DFT results

## an isolated pair of neutral Ge and Rb atoms, lowest electronic state found, classical scattering by the repulsive part of the potential, by centre-of-mass energy
scalar-relativistic ωB97M-V results
remark: not checked against measurements
transport cross-section σtr at E = 100 eV: 4.43 Å²
transport cross-section σtr at E = 300 eV: 2.64 Å²
transport cross-section σtr at E = 1000 eV: 1.42 Å²
transport cross-section σtr at E = 3000 eV: 0.747 Å²

## an isolated pair of neutral Sb and Te atoms, lowest electronic state found, classical scattering by the repulsive part of the potential, by centre-of-mass energy
scalar-relativistic MP2 results
remark: not checked against measurements
transport cross-section σtr at E = 100 eV: 5.79 Å²
transport cross-section σtr at E = 300 eV: 3.73 Å²

## an isolated pair of neutral Ru and W atoms, lowest electronic state found, classical scattering by the repulsive part of the potential, by centre-of-mass energy
scalar-relativistic LDA results
remark: not checked against measurements
transport cross-section σtr at E = 100 eV: 4.61 Å²
transport cross-section σtr at E = 300 eV: 3.19 Å²
transport cross-section σtr at E = 1000 eV: 1.93 Å²
transport cross-section σtr at E = 3000 eV: 1.09 Å²

## isolated neutral Ru–Pd diatomic system, lowest electronic state found, classical scattering by the repulsive part of the potential, by centre-of-mass energy
scalar-relativistic ωB97M-V results
remark: not checked against measurements
transport cross-section σtr at E = 100 eV: 4.64 Å²
transport cross-section σtr at E = 300 eV: 3.06 Å²
transport cross-section σtr at E = 1000 eV: 1.81 Å²
transport cross-section σtr at E = 3000 eV: 0.993 Å²

## isolated neutral Cs–W diatomic system, lowest electronic state found, classical scattering by the repulsive part of the potential, by centre-of-mass energy
scalar-relativistic CCSD(T) results
remark: not checked against measurements; less sure, as one determinant describes the pair poorly
transport cross-section σtr at E = 100 eV: 5.96 Å²
transport cross-section σtr at E = 300 eV: 3.84 Å²

## an isolated pair of neutral Sn and Ba atoms, lowest electronic state found, classical scattering by the repulsive part of the potential, by centre-of-mass energy
scalar-relativistic CCSD(T) results
remark: not checked against measurements
transport cross-section σtr at E = 100 eV: 6.15 Å²
transport cross-section σtr at E = 300 eV: 3.82 Å²
transport cross-section σtr at E = 1000 eV: 2.14 Å²
transport cross-section σtr at E = 3000 eV: 1.14 Å²

## an isolated pair of neutral Sr and La atoms, lowest electronic state found, classical scattering by the repulsive part of the potential, by centre-of-mass energy
scalar-relativistic CCSD(T) results
remark: not checked against measurements; less sure, as one determinant describes the pair poorly
transport cross-section σtr at E = 100 eV: 5.97 Å²
transport cross-section σtr at E = 300 eV: 3.62 Å²
transport cross-section σtr at E = 1000 eV: 1.91 Å²

## isolated neutral Si–Y diatomic system, lowest electronic state found, classical scattering by the repulsive part of the potential, by centre-of-mass energy
scalar-relativistic Hartree-Fock results
remark: not checked against measurements
transport cross-section σtr at E = 100 eV: 4.01 Å²
transport cross-section σtr at E = 300 eV: 2.30 Å²
transport cross-section σtr at E = 1000 eV: 1.08 Å²
transport cross-section σtr at E = 3000 eV: 0.507 Å²

## isolated neutral Ga–I diatomic system, lowest electronic state found, classical scattering by the repulsive part of the potential, by centre-of-mass energy
scalar-relativistic ωB97M-V results
remark: not checked against measurements
transport cross-section σtr at E = 100 eV: 4.69 Å²
transport cross-section σtr at E = 300 eV: 2.96 Å²
transport cross-section σtr at E = 1000 eV: 1.66 Å²
transport cross-section σtr at E = 3000 eV: 0.867 Å²

## isolated neutral Kr–Os diatomic system, lowest electronic state found, classical scattering by the repulsive part of the potential, by centre-of-mass energy
scalar-relativistic LDA results
remark: not checked against measurements
transport cross-section σtr at E = 100 eV: 4.91 Å²
transport cross-section σtr at E = 300 eV: 3.21 Å²
transport cross-section σtr at E = 1000 eV: 1.83 Å²
transport cross-section σtr at E = 3000 eV: 1.01 Å²

## isolated neutral Br–Re diatomic system, lowest electronic state found, classical scattering by the repulsive part of the potential, by centre-of-mass energy
scalar-relativistic LDA results
remark: not checked against measurements
transport cross-section σtr at E = 100 eV: 4.80 Å²
transport cross-section σtr at E = 300 eV: 3.14 Å²
transport cross-section σtr at E = 1000 eV: 1.77 Å²
transport cross-section σtr at E = 3000 eV: 0.987 Å²

## isolated neutral Co–Te diatomic system, lowest electronic state found, classical scattering by the repulsive part of the potential, by centre-of-mass energy
scalar-relativistic MP2 results
remark: not checked against measurements; less sure, as one determinant describes the pair poorly
transport cross-section σtr at E = 100 eV: 4.30 Å²